Simulation summary

With r2SCAN with HSE06's shift, we obtain for amorphous Hf58Si24La18 oxide (remark: a learned potential made the glass) a calculated E_g (Tauc) of 5.788 eV and an index of refraction at 633 nm of 1.947. With r2SCAN+rVV10, we obtain for amorphous Sb20Ag15As15Se50 (remark: a learned potential made the glass) an isochoric specific heat capacity from harmonic phonons at 500 K of 0.270 J/g·K and an isochoric specific heat capacity from harmonic phonons at 600 K of 0.271 J/g·K. Calculations on amorphous Se0.49In0.19Sb0.19Ge0.13 with r2SCAN+rVV10 (remark: a learned potential made the glass; this method failed its lab check; its conductivities tend to be low) yield a thermal conductivity at 600 K from Allen-Feldman theory of 0.184 W/(m K). With r2SCAN with HSE06's shift, we obtain for amorphous Si61B26Zr13 oxide (remark: a learned potential made the glass) a calculated E_g (Tauc) of 6.380 eV and an index of refraction at 633 nm of 1.549. Calculations on amorphous Ge31Sb11Te58 with r2SCAN+rVV10 (remark: a learned potential made the glass; its conductivities tend to be high) yield a 300 K min. thermal conductivity (Cahill-Pohl) of 0.27 W/(m K), a high-T Cahill-Watson-Pohl minimum thermal conductivity of 0.28 W/(m K), a longitudinal speed of sound of 2.43 km s⁻¹ and a shear wave speed of 1.31 km s⁻¹. Calculations on amorphous Si65H35 at 1.953 g/cm³ with r2SCAN (remark: a learned potential made the glass) yield a dielectric constant κ (static) of 10.294. Calculations on the Zr_Si defect in amorphous Si3N4 (mean over sites) with HSE06 (remark: this method failed its lab check in oxides; a learned potential made the glass) yield an acceptor ionization energy (-1/0) of 3.28 eV and a charge-state transition level (-1/0) under the CBM of 0.93 eV. Calculations on amorphous La0.68Hf0.24Si0.08Ox with r2SCAN (remark: a learned potential made the glass) yield a dielectric constant κ (static) of 21.081. With r2SCAN+rVV10, we obtain for amorphous Sn0.51In0.41W0.08Ox (remark: a learned potential made the glass) an electronic dielectric constant ε_el of 4.29 and a static dielectric constant κ of 16.3. With r2SCAN+rVV10, we obtain for amorphous Si0.93O0.07 (ρ = 2.329 g/cm³) (remark: a learned potential made the glass) an isochoric specific heat capacity from harmonic phonons at 500 K of 0.834 J/g·K and an isochoric specific heat capacity from harmonic phonons at 600 K of 0.857 J/g·K. Calculations on amorphous silicon zirconium oxynitride (Si0.84Zr0.16O0.301N1.133) with r2SCAN+rVV10 (remark: a learned potential made the glass; this method failed its lab check; its conductivities tend to be low) yield a thermal conductivity at 100 K from Allen-Feldman theory of 0.416 W/(m K), a thermal conductivity at 150 K from Allen-Feldman theory of 0.652 W/(m K), a thermal conductivity at 200 K from Allen-Feldman theory of 0.837 W/(m K), a thermal conductivity at 250 K from Allen-Feldman theory of 0.977 W/(m K), a thermal conductivity at 400 K from Allen-Feldman theory of 1.23 W/(m K) and a thermal conductivity at 500 K from Allen-Feldman theory of 1.32 W/(m K). With r2SCAN, we obtain for amorphous SiH (atomic ratio Si:H = 95:5, ρ = 2.219 g/cm³) (remark: a learned potential made the glass) a dielectric constant κ (static) of 14.715. With HSE06, we obtain for the V_O defect in amorphous gallium-oxygen (40 at.% Ga and 60 at.% O) (remark: this method failed its lab check; a learned potential made the glass; often metastable) a standard deviation of the (0/-1) charge transition level above the VBM across sites of 0.19 eV, a standard deviation of the (-1/-2) charge transition level above the VBM across sites of 0.43 eV and a standard deviation of the (0/-2) charge transition level above the VBM across sites of 0.15 eV. Calculations on amorphous S0.48Ge0.2As0.17Si0.15 with r2SCAN with HSE06's shift (remark: a learned potential made the glass) yield an index of refraction at 1550 nm of 2.561. With r2SCAN+rVV10, we obtain for amorphous Nb0.47Bi0.24La0.15Zn0.14Ox (remark: a learned potential made the glass; this method failed its lab check; its conductivities tend to be low) a thermal conductivity at 600 K from Allen-Feldman theory of 0.796 W/(m K). With r2SCAN, we obtain for amorphous Fe66P22B12 (remark: a learned potential made the glass) a density ρ of 6.776 g/cm^3, a mean coordination of 11.345, an average nearest-neighbor bond length of 2.470 angstrom and a ΔE_f of -0.109 eV/atom. With r2SCAN+rVV10, we obtain for amorphous Se0.6Ge0.23Ga0.17 (remark: a learned potential made the glass; its conductivities tend to be high) a 300 K min. thermal conductivity (Cahill-Pohl) of 0.35 W/(m K), a high-T Cahill-Watson-Pohl minimum thermal conductivity of 0.36 W/(m K), a longitudinal speed of sound of 2.79 km s⁻¹ and a shear wave speed of 1.56 km s⁻¹. Calculations on amorphous Al73Ba22B5 oxynitride with 47% N with r2SCAN with HSE06's shift (remark: a learned potential made the glass) yield a calculated E_g (Tauc) of 3.737 eV and an index of refraction at 633 nm of 1.898. With r2SCAN+rVV10, we obtain for amorphous In0.32Zn0.3Zr0.23Hf0.15Ox (remark: a learned potential made the glass) an isochoric specific heat capacity from harmonic phonons at 500 K of 0.447 J/g·K and an isochoric specific heat capacity from harmonic phonons at 600 K of 0.459 J/g·K. With r2SCAN+rVV10, we obtain for amorphous Se0.46As0.24Sb0.21Ge0.09 (remark: a learned potential made the glass) an electronic dielectric constant ε_el of 10.4 and a static dielectric constant κ of 18.4. With r2SCAN+rVV10, we obtain for amorphous Hf0.65Al0.35Ox (remark: a learned potential made the glass) a density ρ of 7.683 g/cm^3, a Young's modulus E of 155.850 GPa, a mean cation coordination number of 5.749, an average nearest-neighbor bond length of 2.020 angstrom and a ΔE_f of -3.564 eV/atom. With r2SCAN+rVV10, we obtain for non-crystalline HfSiZrON (22.2 at.% Hf, 6.9 at.% Si, 5.5 at.% Zr, 57.5 at.% O and 7.8 at.% N) (remark: a learned potential made the glass) an isochoric specific heat capacity from harmonic phonons at 100 K of 0.129 J/g·K, an isochoric specific heat capacity from harmonic phonons at 150 K of 0.194 J/g·K, an isochoric specific heat capacity from harmonic phonons at 200 K of 0.246 J/g·K, an isochoric specific heat capacity from harmonic phonons at 250 K of 0.286 J/g·K, an isochoric specific heat capacity from harmonic phonons at 300 K of 0.316 J/g·K and an isochoric specific heat capacity from harmonic phonons at 400 K of 0.357 J/g·K. With r2SCAN+rVV10, we obtain for amorphous As35Ge23Se42 (remark: a learned potential made the glass; its conductivities tend to be high) a 300 K min. thermal conductivity (Cahill-Pohl) of 0.30 W/(m K), a high-T Cahill-Watson-Pohl minimum thermal conductivity of 0.30 W/(m K), a longitudinal speed of sound of 2.45 km s⁻¹ and a shear wave speed of 1.33 km s⁻¹. With r2SCAN+rVV10, we obtain for amorphous aluminum hafnium silicon lanthanum oxynitride (Al0.7Hf0.13Si0.09La0.08O1.447N0.109) (remark: a learned potential made the glass; this method failed its lab check; its conductivities tend to be low) a thermal conductivity at 100 K from Allen-Feldman theory of 0.402 W/(m K), a thermal conductivity at 150 K from Allen-Feldman theory of 0.622 W/(m K), a thermal conductivity at 200 K from Allen-Feldman theory of 0.794 W/(m K), a thermal conductivity at 250 K from Allen-Feldman theory of 0.923 W/(m K), a thermal conductivity at 400 K from Allen-Feldman theory of 1.14 W/(m K) and a thermal conductivity at 500 K from Allen-Feldman theory of 1.21 W/(m K). Calculations on amorphous Y0.94Si0.06Ox with r2SCAN (remark: a learned potential made the glass) yield a dielectric constant κ (static) of 17.500. With r2SCAN with HSE06's shift, we obtain for amorphous antimony-tellurium (25 at.% Sb and 75 at.% Te) (remark: a learned potential made the glass) an index of refraction at 1550 nm of 5.225. With r2SCAN, we obtain for amorphous In0.56Ge0.23Si0.21Ox (remark: a learned potential made the glass) a dielectric constant κ (static) of 10.895. Calculations on Fe0.73P0.14B0.08Si0.05 glass with r2SCAN (remark: a learned potential made the glass) yield a density ρ of 6.933 g/cm^3, a mean coordination of 11.95, an average nearest-neighbor bond length of 2.517 angstrom and a ΔE_f of -0.091 eV/atom. With r2SCAN+rVV10, we obtain for amorphous Al52B39Si9 oxynitride with 43% N (remark: a learned potential made the glass) a density ρ of 2.756 g/cm^3, a Young's modulus E of 143.485 GPa, a mean cation coordination number of 3.826, an average nearest-neighbor bond length of 1.710 angstrom and a ΔE_f of -2.081 eV/atom. With r2SCAN+rVV10, we obtain for amorphous Ta0.58Y0.34Zr0.08Ox (remark: a learned potential made the glass) a 300 K min. thermal conductivity (Cahill-Pohl) of 0.86 W/(m K), a high-T Cahill-Watson-Pohl minimum thermal conductivity of 0.95 W/(m K), a longitudinal speed of sound of 4.62 km s⁻¹ and a shear wave speed of 2.44 km s⁻¹. Calculations on amorphous Si0.5B0.25Li0.25Ox with r2SCAN+rVV10 (remark: a learned potential made the glass) yield an isochoric specific heat capacity from harmonic phonons at 100 K of 0.315 J/g·K, an isochoric specific heat capacity from harmonic phonons at 150 K of 0.491 J/g·K, an isochoric specific heat capacity from harmonic phonons at 200 K of 0.641 J/g·K, an isochoric specific heat capacity from harmonic phonons at 250 K of 0.766 J/g·K, an isochoric specific heat capacity from harmonic phonons at 300 K of 0.871 J/g·K and an isochoric specific heat capacity from harmonic phonons at 400 K of 1.03 J/g·K. With r2SCAN+rVV10, we obtain for amorphous Al46La24B16Si14 oxide (remark: a learned potential made the glass) a density ρ of 3.86 g/cm^3.